Compound & Space group & System & Method & Result & lab value \\
\hline
LiSe & Cmce & - & PBEsol & lowest optical phonon at the zone centre (negative if imaginary) -61.24 cm⁻¹ & - \\
SrIn$_3$ & R$\bar{3}$m & - & HSE06 & calculated band gap 0.0 eV & - \\
SrCoSi & P4/nmm & - & HSE06 & density of states within about 0.2 eV of the Fermi level 0.390 states/eV per atom; shear modulus (Hill average) 32.47 GPa; Young's modulus (Hill average) 77.10 GPa; elastic constant C11 150.7 GPa; elastic constant C12 15.26 GPa; elastic constant C13 17.27 GPa & - \\
Rb4Li4TeSe3 & I4mm & - & HSE06 & volume 28 Å³ per atom & - \\
TaNb$_2$Cr$_2$Mo & Cmmm & +1.2% (010) biaxial strain & AM05 & density of states within about 0.2 eV of the Fermi level 0.813 states/eV per atom & - \\
VWAl & Cmcm & - & r²SCAN+SOC & volume 14 Å³ per atom & - \\
aluminium arsenide & - & - & evGW@r²SCAN & calculated smallest direct gap 3.437 eV & smallest direct gap 3.14 eV (zincblende, 300 K, transmission) \\
Sr$_2$Cd$_2$In$_6$O$_{12}$Te & Fmm2 & - & TM & volume 22 Å³ per atom & - \\